tetragonal In3Co (111) (P4_2/mnm) (top layer In, then 2 In) was studied in r2SCAN meta-GGA, where its electron work function equals 4.30 eV.
tetragonal Al8Cr4Tm (101) (I4/mmm) (top layer Al, then Al and Cr2Al2) was studied in r2SCAN meta-GGA, where its electron work function equals 4.37 eV.
B2 IrTi (100) (top layer half a plane of Ti, then Ir) was studied in r2SCAN meta-GGA, where its electron work function equals 3.46 eV.
Within r2SCAN meta-GGA, orthorhombic PdNi3Si4 (010) (Pmm2) (top layer PdSi, then NiSi) is found to have an electron work function of 4.76 eV.